r²SCAN run on Sc2Al3Ge2(100) slab in C2/m, 14.4 Å slab finished: calculated band gap Eg = 0.00 eV
r²SCAN run on Ni2ZnAl2 in P4/mbm finished: unit-cell parameter a = 6.661 Å, c = 2.869 Å
HSE run on Ti2NiAl3, (10-10) film, about 9 Å thick (on the ordered crystal's own axes), with Pt for the outermost Al finished: calculated band gap Eg = 0.00 eV
rVV10 run on GeS in Amm2, Ga(Ge) center (4-fold site), 1 of 12 replaced finished: electronic DOS in a window of about ±0.4 eV centered on the Fermi energy = 0.186 states/eV per atom
PET-OMat-S (machine-learned potential) run on ZrPd6Bi in P4/mmm, Sb(Bi) center, 1 of 4 replaced finished: substitution energy = -0.55 eV
MS1 run on Na3H2I, thin film exposing the (100) face, ≈9-Å-thick layer with the outermost Na substituted by Ag, indices in the ordered crystal's lattice basis finished: ionisation energy = 5.49 eV
HSE run on Pd4Ag3Ga(100) slab in I4/mmm, 8.3 Å slab finished: electronic DOS in a window of about ±0.2 eV centered on the Fermi energy = 0.218 states/eV per atom
r²SCAN run on LiNiSO4F in P-1, neutral V(Ni) center (site 2 of 2), 32-atom simulation cell finished: calculated energy separation between the highest filled and lowest empty states = 0.000 eV